Computed values

| Compound | Space group | Method | ħω_p [eV] | r.m.s. Fermi speed [×10⁵ m/s] | ρ·λ [×10⁻¹⁶ Ω m²] | Lowest plasma frequency ωp [eV] | Maximum plasma frequency [eV] | ρ × λ (best axis) [×10⁻¹⁶ Ω m²] |
|---|---|---|---|---|---|---|---|---|
| tetragonal Y₅Sb₄S | #87 | r2SCAN+rVV10 | 3.17 | 7.21 | 35.6 | 3.12 | 3.28 | 33.2 |